DFT results

1. ordered Si$_{0.5}$Ge$_{0.25}$Sn$_{0.25}$ in Cm, [010] axis strained by -1.5%, remaining dimensions unchanged: DFT-HSE06 theoretical minimum direct band gap 0.734 eV, strain energy 2.438 meV/atom, σ (uniaxial, tension positive) -2.114 GPa
2. ordered AlP$_{0.8}$As$_{0.2}$ in Imm2, at a pressure of 2 GPa: DFT-r2SCAN lowest optical-branch frequency at the BZ center (negative for an imaginary mode) 94.68 cm-1, Tr(κ$_{L}$)/3 at 300 K 51.03 W m⁻¹ K⁻¹, mean κ$_{lat}$ of the monoisotopic crystal at T = 300 K 51.03 W m⁻¹ K⁻¹
3. Ti-Mo-Cu-Ni compound Ti$_{6}$Mo$_{2}$CuNi$_{3}$ in I4mm: PET-OMat-S (machine-learned potential) Γ-point frequency of the computational cell's topmost phonon branch 283.5 cm-1
4. Ca2Sc3GaTe8 in Pm, on the lattice of Ca2Al3GaTe8: DD-r2SCANH theoretical minimum direct band gap 2.079 eV
5. K$_{2}$CoF$_{2}$Br$_{2}$ in C2/m: DFT-PBEsol (remark: without LO-TO splitting) top zone-centre optical mode 456 cm-1
6. ordered CsCaAs$_{0.5}$Sb$_{0.5}$ in P4mm: vdW-DF2 volume per atom 42.7 A^3/atom
7. scandium indium tungsten oxide (ScInW$_{2}$O$_{8}$) in P$\bar{3}$m1, at a pressure of 2 GPa: DFT-r2SCAN average ε$_{∞}$ 3.581, direction-averaged n(0) 1.892, signed birefringence (n$_{ε}$ − n$_{ω}$) -0.095
8. B$_{4}$PAsSb$_{2}$ in Pmm2, at a pressure of 4 GPa: DFT-HSE06 maximum first-shell bond length around phosphorus 2.028 Å, ΔV/V -2.858 %